Calculations on NH2NH* on PhEt-covered Mo(321) (1.2 PhEt nm⁻²) (1.67 nm² cell, PhEt: ethylbenzene) with rev-vdW-DF2 yield a shortest interfacial N–Mo bond, adsorbate N to surface Mo of 2.17 Å, an adsorbate N–H bond length of 1.03 Å and a nitrogen–nitrogen bond length in the adsorbate of 1.46 Å.